First-principles data

Sn_4/CH3–Si(111) (one CH3 on each top-layer Si atom), most favorable adsorption geometry found, cluster unreacted with the surface by rev-vdW-DF2 (remark: the same calculation in r2SCAN+rVV10 missed its lab check; the program warned about an electronic state) => binding energy per atom against free atoms (positive if bound) 2.42 eV
3-atom palladium cluster supported on β-Si3N4(10-10) bearing 4.5 NH2 and 4.5 NH per square nanometre, most favorable adsorption geometry found, cluster unreacted with the surface by r2SCAN+rVV10 (remark: this method missed its lab check; the flat form isn't level) => binding energy per atom against free atoms (positive if bound) 2.40 eV
Zn2 cluster adsorbed on clean InP(110), most favorable adsorption geometry found, cluster unreacted with the surface by HSE06+D3(BJ)//r2SCAN+rVV10 (remark: the same calculation in r2SCAN+rVV10 missed its lab check) => binding energy per atom against free atoms (positive if bound) 0.97 eV
6-atom antimony cluster supported on monolayer PtSe2 in the 1T phase, most favorable adsorption geometry found, cluster unreacted with the surface by r2SCAN+rVV10 (remark: this method missed its lab check) => binding energy per atom against free atoms (positive if bound) 2.39 eV, energy to split into adsorbed clusters of 4 and 2 atoms 1.33 eV, energy to split into adsorbed clusters of 3 and 3 atoms 2.17 eV